Ca4Sb2O(001)/MgGeP2(110) interface by r2SCAN+rVV10 with HSE06 band edges -> valence offset (film less substrate) 0.795 eV, conduction offset (film less substrate) 0.0741 eV